First-principles data

HSE12s gives hexagonal IrSrAs in P63/mmc, #194 a bulk elastic modulus of 92 GPa.
HSE06 gives tetragonal Pt5LaP in P4/mmm, #123 a bulk elastic modulus of 185 GPa.
PBEsol gives orthorhombic NbTaLi2O6 in Amm2, #38 a bulk elastic modulus of 73 GPa.
PBEsol gives orthorhombic Ti3MoSi4 in Pmm2, #25 a bulk elastic modulus of 160 GPa.
MACE-MPA-0 (machine-learned potential) gives cubic Ga2Ge2O7 in Fd-3m, #227 a bulk elastic modulus of 178 GPa.
SevenNet-l3i5 (machine-learned potential) gives rhombohedral Bi2RuLiO6 in R3, #146 (remark: not the ground state) a bulk elastic modulus of 49 GPa.
PBEsol predicts that hexagonal MoW4N5 in P-6m2, #187 has a bulk elastic modulus of 396 GPa.
PBEsol predicts that tetragonal Ag4LiH5 in I4/m, #87 has a bulk elastic modulus of 68 GPa.
HSE06 predicts that tetragonal Ta2Ti2N3 in I4/mmm, #139 has a bulk elastic modulus of 302 GPa.
optB88-vdW gives tetragonal barium aluminum sulfide in I422, #97 a bulk elastic modulus of 37 GPa.
PBEsol predicts that MoPd3 in I4/mmm has a bulk elastic modulus of 244 GPa.
SevenNet-0 (machine-learned potential) gives orthorhombic InCuNi in Imma, #74 a bulk elastic modulus of 108 GPa.